Calculated properties

Calculations on a (0 0 1)-oriented surface of bcc niobium metal (21.5 Å film) with EAM (force field) yield a surface energy σ of 2.36 J m⁻². Experimentally, Nb (Im-3m) has a mean surface energy of 2.1 J/m² (high temperature, printed temperature unit doubtful).
With GGA-PBE, we obtain for a neutral Lu vacancy in zircon lutetium vanadate (36-atom cell, from the pure elements) a ΔEf of 14.88 eV.
Calculations on a (1 1 0)-oriented surface of bcc elemental iron (#229) (16.0 Å film) with GGA-PBEsol yield an average DOS within approximately ±0.2 eV of the Fermi level of 1.059 states/eV per atom, a spin polarization P close to the Fermi level of 19.89 % and a max. atomic spin moment ms of 2.588 μB.
Calculations on monoclinic Al2AsP (#8) with MACE-MPA-0+D3(BJ) (machine-learned potential) yield an atomic volume of 21.4 A^3/atom.
With rev-vdW-DF2, we obtain for ZrHfCl6 (P-31m) an atomic volume of 25.7 A^3/atom.
Calculations on the (11-20) surface of Al4P3As (R3m) (9.8 Å film) with GGA-PBE yield a VBM depth below vacuum of 5.56 eV.
With r2SCAN meta-GGA, we obtain for a (1 0 0)-oriented surface of tetragonal GeSi5 (#119) (5.8 Å film, hydrogen-capped) an electron affinity (EA) of 3.25 eV.
Calculations on an Y-on-Ba substitution in tetragonal HgBa2CuO4 (#123) (1 in 8) with GGA-PBEsol yield an average DOS within approximately ±0.4 eV of the Fermi level of 0.165 states/eV per atom.